CaYAu5Ga2 in P4/mmm / DFT (r2SCAN) / Drude plasma frequency: 5.38 eV / rms Fermi velocity ⟨v_F²⟩^(1/2): 7.56 ×10⁵ m/s / bulk resistivity × electron mean free path: 13.7 ×10⁻¹⁶ Ω m² / lowest plasma frequency ωp: 5.03 eV / maximum plasma frequency: 5.54 eV / ρ × λ (best axis): 13.0 ×10⁻¹⁶ Ω m²
orthorhombic Pt₂Mg₃Si₂ in No. 57 / DFT (r2SCAN) / Drude plasma frequency: 3.06 eV / rms Fermi velocity ⟨v_F²⟩^(1/2): 5.04 ×10⁵ m/s / bulk resistivity × electron mean free path: 28.0 ×10⁻¹⁶ Ω m² / lowest plasma frequency ωp: 2.42 eV / maximum plasma frequency: 3.89 eV / ρ × λ (best axis): 18.2 ×10⁻¹⁶ Ω m²
tetragonal FeNb₄P in No. 124 / DFT (r2SCAN) / Drude plasma frequency: 2.47 eV / rms Fermi velocity ⟨v_F²⟩^(1/2): 2.15 ×10⁵ m/s / bulk resistivity × electron mean free path: 19.3 ×10⁻¹⁶ Ω m² / lowest plasma frequency ωp: 2.21 eV / maximum plasma frequency: 2.93 eV / ρ × λ (best axis): 14.7 ×10⁻¹⁶ Ω m²
orthorhombic Ga₂CoLa in No. 63 / DFT (r2SCAN) / Drude plasma frequency: 3.64 eV / rms Fermi velocity ⟨v_F²⟩^(1/2): 4.17 ×10⁵ m/s / bulk resistivity × electron mean free path: 16.5 ×10⁻¹⁶ Ω m² / lowest plasma frequency ωp: 3.55 eV / maximum plasma frequency: 3.70 eV / ρ × λ (best axis): 15.3 ×10⁻¹⁶ Ω m²